Computed values

1. InAl2Sb3 (P1), neutral In vacancy (site 1 of 2), 24-atom cell, from the pure elements: PBE+D3(BJ) (remark: doubtful: it includes the strain energy of another functional's geometry) ΔEf 2.33 eV
2. ordered Ge0.5Si2.5N4 (I-4), neutral Si vacancy defect (Vac_Si) (site 2 of 2), 28-atom cell, from the pure elements: DFT (PBEsol) ΔEf 10.47 eV
3. ordered Mg0.5Zn0.5Se (R3m), Ga-for-Zn substitution (Ga_Zn), 1 in 7: PBE+D3(BJ) computed widest DOS gap near the Fermi level EF 1.318 eV, computed electronic gap between occupied and empty levels 0.000 eV
4. HfTiS4 (Cmmm): r2SCAN meta-GGA formation energy per atom -1.54 eV per atom